threefold-coordinated Si atom with one dangling bond and three C neighbours, near the interface between SiO2 and the polar (0001) and (000-1) faces of 4H-SiC (model no. 2), Si-face (0001) 4H-SiC under study at interface 1 with SiO2, defect depth 0.8 Å in the 4H-SiC by HSE06 (remark: one site in one model) → total spin magnetic moment (q = 0) 1 μ_B, Si–C bond length, the shortest bond of the Si atom, in charge state 0 1.884 angstrom, IAO charge on the silicon atom (q = 0) 0.77 e, Hirshfeld spin population of the most spin-polarized atom, Si, charge state 0 0.56 μ_B